{"compound": "fluorite CoSi2(110) with one adsorbed O atom per cell", "system": "120 Å² surface cell", "method": "DFT (r2SCAN)", "remark": "the bare face reconstructs in this cell", "avg. Si-O bond length, deposit–substrate [angstrom]": 1.68}
{"compound": "MnP-type PdSi(010) with one adsorbed O atom per cell", "system": "137 Å² surface cell", "method": "DFT (r2SCAN)", "avg. Si-O bond length, deposit–substrate [angstrom]": 1.70}